First-principles data

* Sc6Sn2Si [P-62m]: DFT (r2SCAN) density of states at the Fermi energy including spin-orbit interaction 0.44 per eV per atom
* Au5Sn4Sb [R-3m]: DFT (r2SCAN) density of states at the Fermi energy including spin-orbit interaction 0.45 per eV per atom
* HfTiRu2 [P4/mmm]: DFT (r2SCAN) density of states at the Fermi energy including spin-orbit interaction 0.19 per eV per atom, cohesion energy calculated with SO coupling 6.54 eV atom⁻¹
* Zr2FeIr [P4/mmm]: DFT (r2SCAN) density of states at the Fermi energy including spin-orbit interaction 0.56 per eV per atom, cohesion energy calculated with SO coupling 6.05 eV atom⁻¹
* Sr3Al2Sb4 [C2/m]: r²SCAN+rVV10 density of states at the Fermi energy including spin-orbit interaction 0.07 per eV per atom
* ScHfN [P3m1]: DFT (r2SCAN) density of states at the Fermi energy including spin-orbit interaction 0.48 per eV per atom, cohesion energy calculated with SO coupling 6.30 eV atom⁻¹
* Ti12AuGa3 [Pmmm]: DFT (r2SCAN) density of states at the Fermi energy including spin-orbit interaction 0.65 per eV per atom
* MgAu6Ge2 [C2/m]: DFT (r2SCAN) density of states at the Fermi energy including spin-orbit interaction 0.28 per eV per atom